Simulation summary

PBE gives In3NPAs (space group #156) (uniaxially strained by -1.5% along [0001]) an average lateral strain of 0.427 %.